compound; space group; system; functional; remark; result
cubic YIn7; Fm-3m; substitutional Ga impurity at the In site (Ga_In) (next to 12 In), 1 of 28 replaced; mBEEF; -; DOS within ~0.4 eV of EF 0.461 states/eV per atom
hexagonal TiCoSi; P-62m; -; PBEsol; doubtful: the average over energy may be far from the value at the Fermi level itself, and can even change the other way; DOS within ~0.4 eV of EF 0.706 states/eV per atom
tetragonal CaCo2BP; I4mm; substitutional Mn impurity at the Co site (Mn_Co), 1 of 10 replaced; PBEsol; -; DOS within ~0.4 eV of EF 0.473 states/eV per atom
monoclinic La2Zn5Sn; P21/m; substitutional Ba impurity at the La site (Ba_La) (15-fold site), 1 of 8 replaced; r2SCAN; -; DOS within ~0.4 eV of EF 0.460 states/eV per atom
tetragonal Ni6Zn2C; P4/mmm; neutral O interstitial (O_i), 36-atom supercell; r2SCAN; doubtful: the average over energy may be far from the value at the Fermi level itself, and can even change the other way; DOS within ~0.4 eV of EF 0.540 states/eV per atom
tetragonal TiPd6Bi; P4/mmm; neutral Pd vacancy (V_Pd) (next to 2 Bi, 8 Pd and 2 Ti), 32-atom supercell; rev-vdW-DF2; -; DOS within ~0.4 eV of EF 0.558 states/eV per atom
tetragonal Ba2Cu3BiO6; P4/mmm; neutral Cu vacancy (V_Cu) (10-fold site), 48-atom supercell; r2SCAN; -; DOS within ~0.4 eV of EF 0.495 states/eV per atom
trigonal Co2AgCu2; P3m1; -; rMS-RPBEl; -; "DOS within ~0.4 eV of EF 0.567 states/eV per atom; spin polarisation near the Fermi level -45.32 %; largest on-site spin moment 1.862 Bohr magnetons"
rhombohedral MnGa; R-3m; substitutional Fe impurity at the Mn site (Fe_Mn) (site 1 of 3), 1 of 13 replaced; PBEsol; -; "DOS within ~0.4 eV of EF 0.843 states/eV per atom; spin polarisation near the Fermi level 17.01 %; net magnetic moment of the simulation cell (spin only) 23.06 Bohr magnetons; largest on-site spin moment 2.179 Bohr magnetons"
orthorhombic Si4C; Imm2; -; rev-vdW-DF2; -; DOS within ~0.4 eV of EF 0.072 states/eV per atom
Zr3As2; Pnma; -; HSE06; -; DOS within ~0.4 eV of EF 0.425 states/eV per atom
tetragonal CaPd2O4; I41/a; neutral Ca vacancy (V_Ca), 28-atom supercell; SOGGA; -; DOS within ~0.4 eV of EF 0.781 states/eV per atom